Task: estimate the PET-OMat-S (machine-learned potential) result for neutral antisite Zn on the Mg sublattice in MgCd2ZnS4 in R3m (32-site supercell, all Δμ = 0 relative to the elemental phases).
Answer: energy of formation 1.3 eV

Task: estimate the SOGGA result for a neutral Rh vacancy in Y2Rh3Si in P63/mmc (36-atom cell, from the pure elements) (remark: doubtful: it includes the strain energy of another functional's geometry).
Answer: energy of formation 2.8 eV

Task: estimate the r²SCAN result for a neutral Cd vacancy in Cd2HgS2Te in Imm2 (30-atom cell, from the pure elements).
Answer: energy of formation 3.3 eV

Q: What does GGA-PBEsol give for neutral antisite Ag on the Ni sublattice in Ni2AgZnF8 in Cmmm (24-site supercell, all Δμ = 0 relative to the elemental phases) (remark: not the ground state)?
A: The energy of formation is 1.6 eV.

Task: estimate the HSE result for neutral antisite Sb on the Pd sublattice (12-fold site) in Pd6SnSb2 in P-62m (27-site supercell, all Δμ = 0 relative to the elemental phases) (remark: doubtful: it includes the strain energy of another functional's geometry).
Answer: energy of formation 3.0 eV

Task: estimate the r²SCAN result for a neutral Ga-site vacancy (next to 1 As and 3 Sb) in InGa4AsSb4 in Cm (30-site supercell, all Δμ = 0 relative to the elemental phases) (remark: doubtful).
Answer: energy of formation 2.6 eV

Q: What does PET-OMat-S (machine-learned potential) give for a neutral Ir-site vacancy in IrAg2Zn5 in C2/m (32-site supercell, all Δμ = 0 relative to the elemental phases)?
A: The energy of formation is 1.1 eV.

Q: What does r2SCAN+rVV10 give for neutral antisite B on the Be sublattice (site 1 of 2) in Be2H4BNO3F2 in R3 (52-site supercell, all Δμ = 0 relative to the elemental phases)?
A: The energy of formation is 5.4 eV.

Task: estimate the PET-MAD-S 1.6 (machine-learned potential) result for a neutral C-site vacancy (next to 1 Mo, 3 Ti and 2 W) in WTi3Mo2C6 in C2/m (36-site supercell, all Δμ = 0 relative to the elemental phases).
Answer: energy of formation -0.3 eV

Q: What does GGA-PBEsol give for a neutral Zr vacancy in Zr2TiIn in P4/mmm (32-atom cell, from the pure elements)?
A: The energy of formation is 2.2 eV.

Q: What does N12 give for a neutral La-site vacancy in La2PoH4 in R-3m (49-site supercell, all Δμ = 0 relative to the elemental phases) (remark: doubtful: it includes the strain energy of another functional's geometry)?
A: The energy of formation is 6.1 eV.

Task: estimate the r2SCAN+SOC result for a neutral Se-site vacancy (site 2 of 2) in Ba2SiSSe3 in P21/m (28-site supercell, all Δμ = 0 relative to the elemental phases).
Answer: energy of formation 2.6 eV

Q: What does HSE give for a neutral O-site vacancy (next to 1 Fe) in Ba3FeO4 in R-3c (32-site supercell, all Δμ = 0 relative to the elemental phases)?
A: The energy of formation is 5.5 eV.

Q: What does r2SCAN+SOC give for the neutral B self-interstitial in Sc2Rh6B in Fm-3m (36-site supercell, all Δμ = 0 relative to the elemental phases) (remark: doubtful: it includes the strain energy of another functional's geometry)?
A: The energy of formation is 0.3 eV.

Q: What does HSE give for a neutral Rh-on-Hf antisite in Hf2RhAl3 in R-3m (24-atom cell, from the pure elements) (remark: doubtful: it includes the strain energy of another functional's geometry)?
A: The energy of formation is -0.5 eV.

Task: estimate the GGA-PBEsol result for a neutral Se-site vacancy (next to 2 Hf and 1 Te) in HfTeSe4 in C2/m (36-site supercell, all Δμ = 0 relative to the elemental phases) (remark: doubtful: it includes the strain energy of another functional's geometry).
Answer: energy of formation 1.8 eV